Computed values

- amorphous SiO2 with 4.1 OH per nm², Si atom (in C4H12NSi; bonded to 2 H and N, and to O of the surface) of the adsorbed product of the step O-H* + SiH2(NHtBu)2 → O-SiH2(NHtBu)* + tBuNH2, coverage 0.69 per nm²: PBEsol ΔSCF on r²SCAN+rVV10 geometries (remark: not checked against measurements; one small patch, and a learned potential made the glass; the surface is metastable, as it has a lower form; the product may have lower forms) core-level Si 2p3/2 binding-energy shift (relative to Si bonded to 2 H and 2 N in gaseous SiH2(NHtBu)2) 1.13 eV